Within DFT-r2SCAN, BiIrZr (#216) (600 K) is found to have a third-order anharmonic force in classically sampled thermal configurations as a percent of the harmonic force of 19, a four-phonon percentage of the total scattering rate of heat-carrying phonons of 7 and a tunnelling contribution as a percentage of thermal conductivity of 1.
Within DFT-r2SCAN, lanthanum oxide bromide (LaOBr) (#129) (600 K) is found to have a third-order anharmonic force in classically sampled thermal configurations as a percent of the harmonic force of 20, a four-phonon percentage of the total scattering rate of heat-carrying phonons of 15 and a tunnelling contribution as a percentage of thermal conductivity of 8.